Computed values

Crystal, Symmetry, System, Method, Remark, Result, expt.
rhombohedral Na₃LiBrCl₃, R3m, -, PET-OMat-S (machine-learned potential), -, shear modulus (Hill average) 4.15 GPa; Young's modulus (Hill average) 11.52 GPa; highest zone-centre vibration of the computed cell 294.4 cm⁻¹; energy of mixing from Na3LiBr4 and Na3LiCl4 in the P-43m structure 2.257 meV/atom; Poisson's ratio (Hill average) 0.389; longitudinal speed of sound in a polycrystal 3.496 km/s, -
Cd2AsP3, C2, "neutral Cd vacancy, 24-atom cell, from the pure elements", r2SCAN, doubtful: it includes the strain energy of another functional's geometry, defect formation energy 2.62 eV, -
Sb₂TeSe₂, -, 2D sheet, PBE+D3, -, calculated band gap 0.80 eV, -
rhombohedral CdCl₂, R-3m, "2D sheet, 5 ML", r2SCAN+D3(BJ), -, mean distance to the nearest neighbour 2.643 Å; height between the outermost atoms 26.36 Å; mean spacing of the layers 5.866 Å, -
orthorhombic HfTiSi₄, F222, "neutral point defect Cᵢ, supercell size: 36 atoms", PBEsol, -, largest shift of a host atom 0.282 Å, -
cubic Fe₈CN, Fm-3m, -, PBE, -, energy of formation 0.04 eV/atom, -
monoclinic CrPSe₄, C2/m, "2D sheet, 2 ML", rev-vdW-DF2, "doubtful: the k-mesh, or the interpolation on it, may be too coarse", net moment 0.50 μB/atom, -
rhombohedral RbSmS₂ (11-20), R-3m, 6.2 Å thick film, PBEsol, -, density of states within about 0.2 eV of the Fermi level 1.856 states/eV per atom; spin polarisation near the Fermi level 100 %; largest spin moment on one atom 5.260 μB, -
monoclinic WMoTe₄, Cm, -, rev-vdW-DF2, -, mean spacing of the layers 7.065 Å, -
monoclinic FePdSn₃Pb, C2, -, PBE, -, net moment 0.25 μB/atom, -
trigonal Mg₂ZnO₃ (10-10), P-3m1, 7.8 Å thick film, PBE, doubtful: the gap is so narrow that the bands may be crossed or inverted, calculated band gap 0.11 eV, -
B1 PbS (001), -, 9.0 Å thick film, PBEsol, -, electron affinity 3.67 eV, PbS (Fm-3m): electron affinity 4.6 eV (300 K)